According to ωB97X-D3(BJ), gaseous Ti(CH2SiH2CH2SiH2N(CH3)2)(N(CH3)2)3 has a dipole moment of 1.88 D.

At the rev-vdW-DF2 level, gaseous GaC8H18NO, the monomer of Ga2(C6H12NO)2(Me)4 (C6H12NO has SMILES CC([O-])=NC(C)(C)C) (from the crystal with space group P-1, hypothetical packing copied from the Al analogue) (remark: a free molecule has an imaginary mode) shows a dipole moment of 3.06 D.

According to ωB97M-V without VV10//ωB97X-D3(BJ), gaseous P(OEt)3 (name: triethoxyphosphine) has a dipole moment of 1.51 D.

At the PBE0-D3(BJ) level, gaseous Zr(CH3O)(MeCp)2(CH3) shows a dipole moment of 1.72 D, a HOMO energy of -6.19 eV, a computed HOMO-LUMO gap of 5.75 eV, a zero-point energy of 790.4 kJ/mol and a standard entropy at 298 K of 577 J/(mol K).